{"compound": "LiMoO2", "space_group": "No. 2", "method": "derived from AMSET without the carriers' screening of phonons (r2SCAN's bands fitted to HSE06's, with spin-orbit coupling), and from the phonons' Boltzmann equation (r2SCAN)", "peak n-type ZT at 900 K with the lattice thermal conductivity scaled from 300 K": 0.38}
{"compound": "stolzite (lead tungstate)", "system": "temperature: 300", "method": "derived from AMSET without the carriers' screening of phonons (r2SCAN's bands fitted to HSE06's, with spin-orbit coupling), and from the phonons' Boltzmann equation (r2SCAN)", "peak n-type ZT at 900 K with the lattice thermal conductivity scaled from 300 K": 0.52}